We ran HISS on tetragonal ZrGeO4 (space group P4/nbm, tetragonal) (remark: doubtful) and found that its hole conductivity effective mass (directional harmonic mean) is 2.071 m_e.
When trigonal ordered Cs0.5K0.5CdP (space group P-3m1, trigonal) is calculated with GGA-PBEsol, the hole conductivity effective mass (directional harmonic mean) is 0.084 m_e, the Hill-averaged shear modulus GH is 20.79 GPa, the VRH Young's modulus is 51.43 GPa, the C11 is 92.04 GPa and the C12 is 34.43 GPa.
We ran PBEsol+D3(BJ) on monoclinic La3LuO6 (space group Cm, monoclinic) (remark: doubtful) and found that its hole conductivity effective mass (directional harmonic mean) is 2.437 m_e.
We ran LDA on tetragonal K2SCl4Br2 (space group I4/m, tetragonal) and found that its hole conductivity effective mass (directional harmonic mean) is 1.681 m_e.
We ran SG4 on monoclinic Bi2MoO6 (space group C2/m, monoclinic) (remark: doubtful) and found that its hole conductivity effective mass (directional harmonic mean) is 2.123 m_e.
We ran r²SCAN+D3(BJ)-ATM on tetragonal NaAg2AsO4 (space group I-42m, tetragonal) (remark: doubtful) and found that its hole conductivity effective mass (directional harmonic mean) is 3.381 m_e.
When tetragonal Cs2OsO2Cl4 (space group I4/mmm, tetragonal) is calculated with GGA-PBEsol, the hole conductivity effective mass (directional harmonic mean) is 2.612 m_e.
We ran GGA-PBEsol on monoclinic PbGeN6Br2 (space group Pm, monoclinic) (remark: doubtful) and found that its hole conductivity effective mass (directional harmonic mean) is 2.127 m_e.
When monoclinic ordered MoSe0.5Te1.5 (space group P2/m, monoclinic) is calculated with MS-PBEl, the hole conductivity effective mass (directional harmonic mean) is 2.515 m_e.
We ran TASK on YBiO4 (space group I41/amd) (remark: doubtful) and found that its hole conductivity effective mass (directional harmonic mean) is 0.989 m_e.
When monoclinic CuBSSe (space group Cc, monoclinic) is calculated with BEEF-vdW, the hole conductivity effective mass (directional harmonic mean) is 0.426 m_e.
When Be4SbAsN6 (space group Cm) is calculated with WC, the hole conductivity effective mass (directional harmonic mean) is 0.690 m_e.
We ran GGA-PBEsol on tetragonal HfGeO4 (space group P4/nbm, tetragonal) (remark: doubtful: two programs disagree under PBEsol) and found that its hole conductivity effective mass (directional harmonic mean) is 2.917 m_e.
We ran rev-vdW-DF2 on a sheet of orthorhombic Sb2S3 (layer number N = 1) and found that its hole conductivity effective mass (directional harmonic mean) is 1.440 m_e.
We ran PBEsol+D3(BJ) on CdZnS2 (space group Cm) and found that its hole conductivity effective mass (directional harmonic mean) is 0.447 m_e.
When monoclinic CaZrGe2O7 (space group C2, monoclinic) is calculated with GGA-PBEsol (remark: doubtful), the hole conductivity effective mass (directional harmonic mean) is 2.122 m_e.
When triclinic Li2HPS4 (space group P1, triclinic) is calculated with GGA-PBEsol, the hole conductivity effective mass (directional harmonic mean) is 1.507 m_e and the maximum phonon frequency at Γ (simulation cell) is 2304 cm⁻¹.
We ran r²SCAN+rVV10+SOC on a sheet of rhombohedral WSTe (space group R3m, rhombohedral) (4-layer stack) and found that its hole conductivity effective mass (directional harmonic mean) is 0.495 m_e.
When Cd2SeS (space group P3m1) is calculated with GGA-PBEsol, the hole conductivity effective mass (directional harmonic mean) is 0.221 m_e.
We ran r²SCAN on Rb2MgHF3 (space group Immm) and found that its hole conductivity effective mass (directional harmonic mean) is 2.288 m_e.
We ran r²SCAN on orthorhombic Cs2SnBr3ClI2 (space group Fmm2, orthorhombic) (remark: doubtful) and found that its hole conductivity effective mass (directional harmonic mean) is 1.014 m_e.
We ran AK13 on monoclinic SrVSbO6 (space group Cm, monoclinic) (remark: doubtful) and found that its hole conductivity effective mass (directional harmonic mean) is 3.374 m_e.
We ran LDA on tetragonal ordered CsBa0.5Sr0.5TeF (space group P4mm, tetragonal) (remark: doubtful) and found that its hole conductivity effective mass (directional harmonic mean) is 1.063 m_e.
We ran r²SCAN on orthorhombic ordered Cd0.8Hg0.2Se0.2Te0.8 (space group Imm2, orthorhombic) and found that its hole conductivity effective mass (directional harmonic mean) is 0.195 m_e.